cubic SrTiO₃ [Pm-3m], Ir on the Sr site
functional: DD-RSH-CAM
E_ZPL (electron capture, initial charge +2): 2.37 eV
dFC (electron capture, initial charge state +2): 0.87 eV
avg. phonon energy (e⁻ capture at q = +2): 82 meV
lower limit on the Huang–Rhys factor for electron capture by a center of charge +2: 10.6
classical energy barrier to non-radiative electron capture by the defect in charge state +2: 0.64 eV
PL band maximum ħω_max for radiative capture of a CBM electron in charge state +2: 1.50 eV

gaseous SiMe3(vinyl), name: vinyltrimethylsilane
functional: G0W0@ωB97X-D3(BJ)//ωB97X-D3(BJ)
BE of occupied level 7 (levels counted from the highest, degeneracies grouped): 14.7 eV
BE of occupied level 8 (levels counted from the highest, degeneracies grouped): 15.2 eV
BE of occupied level 9 (levels counted from the highest, degeneracies grouped): 16.2 eV
BE of occupied level 10 (levels counted from the highest, degeneracies grouped): 18.9 eV

MgO, Pt on the Mg site, charge 0, spin 1, about Oh symmetry, nucleus: Mg with 6 O at 2.02 to 2.11 Å, 4.25 Å from the atom with the most spin, mean of 6 alike
functional: DD-PBE0 on HSE06 geometries
remark: the isotropic part lacks core polarization
²⁵Mg isotropic hyperfine coupling constant: -2.13 MHz
b(²⁵Mg) = (A∥ − a)/2: -0.25 MHz

H₂O₂-induced oxidation in water of the Si–Ge linkage in a SiH₂(GeH₃)–GeH₃ cluster representing SiGe, 4 further explicit waters, etchant at 1 mol/L, one-step oxidation
functional: LC-ωPBE-D3(BJ)/SMD//B3LYP-D4
remark: this method missed its lab check; ωB97M-V's barriers for Ge and SiGe are far above those from measured etch rates
Gibbs free energy barrier at 25 °C (largest rise from the reactants or any preceding minimum): 147.1 kJ/mol
decadic logarithm of the Eyring–Polanyi rate per bond in s⁻¹ at 25 °C with etchant at 1 mol dm⁻³: -13.0

Hacac adsorbed on Co/Si-terminated CoSi2(110), Hacac: acetylacetone (enol)
functional: optB88-vdW//rev-vdW-DF2
remark: the same calculation in rev-vdW-DF2 missed its lab check
adsorption energy E_ads (negative = bound): -1.63 eV
formation energy E_f with respect to gaseous CH₄, H₂O and H₂: 3.60 eV

an antiparallel bilayer of CdI2-type ZnCl2 on HfS2 in AbC AcB stacking, sites lettered from the bottom, anions in capitals, strained to a common lattice
functional: r2SCAN+rVV10
remark: not checked against measurements
Γ-point valence band edge referenced to the upper vacuum level: -6.566 eV
VBM weight on layer 1 from the bottom: 100 %
VBM weight on layer 2 from the bottom: 0.00 %
M-point conduction-band minimum (CBM) measured from the upper-surface vacuum level: -5.089 eV
wavefunction weight on layer 1 from the bottom at the conduction band edge Ec: 100 %
wavefunction weight on layer 2 from the bottom at the conduction band edge Ec: 0.00 %

product complex of the gas-phase ligand exchange Rh(C2H4)2(acac) + Si2H6 → RhH(C2H4)2 + CH3C(O)CHC(CH3)OSiH2SiH3, singlet; acac: acetylacetonate
functional: PBE0-D3(BJ)//ωB97X-D3(BJ)
remark: not checked against measurements
H(298 K) − ΣH(free reactants, 298 K): -92.7 kJ/mol

aqueous conversion of [Cr(C2H5O7P2)(OH)(H2O)3]⁻ (octahedral, quartet, ligand bound by 2 phosphoryl O, protonated at alcohol O and phosphoryl O) to [Cr(C2H4O7P2)(H2O)4]⁻ (octahedral, quartet, ligand bound by 2 phosphoryl O, protonated at alcohol O), balanced by liquid water; ligand, in any protonation state: 1-hydroxyethane-1,1-diphosphonate
functional: r2SCAN-D4/SMD//B3LYP-D4 with no outer waters
remark: not checked against measurements
standard free energy change ΔG° at 25 °C: 4.3 kJ/mol